Compound; Symmetry; Case; Theory; Remark; Result
bare Cu(111); -; "surface Cu atom (bonded to 9 Cu, and to Hf of the adsorbate; 0.2 Å below the adsorbate-free surface's top heavy atom) beside intact adsorbed HfCl4, coverage 1.14 per nm²"; r2SCAN+rVV10; -; "minimum Cu–Cu bond length 2.40 Å; largest bond length d(Cu–Cu) 2.59 Å; surface–adsorbate Cu–Hf bond length 2.50 Å"
zincite (zinc oxide); -; In–vacancy complex (In(Zn)–V(Zn)), charge 0, spin 1/2, about C1 symmetry, nucleus: O with 4 Zn at 1.96 to 1.99 Å, 3.01 Å from the atom with the most spin; DFT-HSE06; -; "smallest-magnitude principal value of the ¹⁷O hyperfine tensor 1.43 MHz; ¹⁷O A-tensor eigenvalue of intermediate magnitude 1.49 MHz; ¹⁷O A-tensor eigenvalue of largest magnitude -15.5 MHz; core correction A1c to the ¹⁷O Fermi-contact hyperfine coupling 4.71 MHz"
amorphous Si3N4 surface with 4.3 NH2 nm⁻² and 4.3 NH nm⁻²; -; "reaction N-H* + MoCl5 → N-MoCl4* + HCl at a full inhibitor layer of trichloro(propyl)silane (bound by Si(nPr)Cl3 + H* → SiC3H7Cl2* + HCl; 2.6 per nm²), supercell area of 1.16 nm²"; HSE06-D3(BJ)//r2SCAN+rVV10; "not checked against measurements; from a constrained structure, not a true saddle; its edge-sharing tetrahedra may be unusually reactive; one patch of a glass that a learned potential made; the slab has a lower form"; "TS energy relative to separated reactants 0.89 eV; shift of the transition-state energy by the inhibitor, inhibited less uninhibited surface, each at its best site 2.16 eV"
reaction in which HO2⁻ in water oxidizes the silicon–silicon bond of the Si model cluster Si(SiH3)3-SiH3; -; with 3 extra water molecules treated explicitly, 1 mol L⁻¹ etchant, oxidation via a multistep mechanism; r2SCAN-D4/SMD//B3LYP-D4; "this method missed its lab check; a structure keeps a stray imaginary mode"; complexation free energy at 25 °C (reactant complex minus separated reactants) 23.9 kJ/mol
amorphous HfO2; -; reaction Hf-O + HBr → Hf-Br + H-O of one molecule with one Hf-O bond, at one 2.26 Å bond picked as typical, with the attacked Hf bonded to 7 O, and the leaving O to 4 Hf at angles of 103°, 114° and 137° to the bond; PBE0-D3(BJ) on r2SCAN+rVV10 geometries; "a learned potential made the glass; the molecule falls apart with no barrier"; calculated Γ-point band gap of the product supercell 5.67 eV
bare Ru(0001) surface; -; "reaction CoCp(CO)2 → CoCp(CO)2* (between the inhibitors; CoCp(CO)2 = dicarbonyl(cyclopentadienyl)cobalt) at a full inhibitor layer of (dimethylamino)trimethylsilane (bound by SiMe3(NMe2) → SiC5H14N* + ½ H2; 1.9 per nm²), supercell area of 1.57 nm²"; optB88-vdW//r2SCAN+rVV10; "not checked against measurements; the inhibitors move aside, over an unknown barrier; the top may be a constrained point on the way into the layer"; "TS energy relative to separated reactants 0.46 eV; barrier height measured from the adsorbed state 0.96 eV"
gas-phase dissociative electron attachment e⁻ + Ti(NMe2) → Ti⁻ + NMe2; -; -; B2GP-PLYP-D3(BJ)//ωB97X-D3(BJ); "not checked against measurements; a ground state's spin is unsure"; thermochemical threshold at 0 K 2.86 eV
gas-phase reaction GeMe3(NCO) → GeMe3 + NCO; -; -; PBE0-D3(BJ); not checked against measurements; "bond-breaking enthalpy at 298 K 434.9 kJ/mol; reaction entropy at 298 K and 1 bar 153 J/(mol K)"
H elimination from cyclo[CH2CH2CH2CHCH2CH2CHCH]* on Ir(111) to give cod* + H*; -; cod: 1,5-cyclooctadiene; optB88-vdW//rev-vdW-DF2; the same calculation in rev-vdW-DF2 missed its lab check; ETS − EIS, with the adsorbed reactant as initial state 0.85 eV
non-crystalline In–Ga–Zn oxide with [In]:[Ga]:[Zn] = 2:3:1; -; "In atom (neighbours O at 2.11, 2.12, 2.14, 2.21, 2.31 and 2.40 Å; nearest metal Ga at 2.94 Å; 2.97 Å from the defect) at interstitial H (charge 0; as H on metal; nearest metals Zn at 1.9 Å, Zn at 1.9 Å, In at 2.8 Å, In at 3.0 Å and Ga at 3.2 Å)"; LAK on r2SCAN geometries; "a learned potential made the glass; this form is never the stable one in HSE06"; "s-orbital spin population in the atom's PAW sphere -0.001 electrons; p spin population ρp inside the atom's PAW sphere -0.002 electrons; spin-up minus spin-down d occupation in the atom's PAW sphere 0.000 electrons"
vanadium disilicide; P6_222; stacking fault with (0001) as the fault plane, fault vector 1/6[2-1-10]; DFT-r2SCAN; this method missed its lab check; planar fault energy 341 mJ/m²
clean NiAl(110); -; "surface Ni atom (bonded to 6 Al and 4 Ni, and to Si of the adsorbate; 0.1 Å below the adsorbate-free surface's top heavy atom) beside reacted Si2Cl6 (split into Cl5Si2 (on Ni) and Cl (on Al and Ni)), surface coverage 1.08 nm⁻²"; r2SCAN ΔSCF on r2SCAN+rVV10 geometries; "its lab check passed, but had no case like this; other products may be lower"; "Ni 2p3/2 core-level binding energy (CLBE, Fermi-level reference, aligned to one measured peak) 853.54 eV; EB(Ni 2p3/2) − EB(substrate Ni 2p3/2) 0.66 eV; Ni 2p3/2 core-level shift excluding final-state screening, relative to the same line of the substrate 0.63 eV; final-state contribution to the Ni 2p3/2 core-level shift relative to the substrate peak 0.03 eV"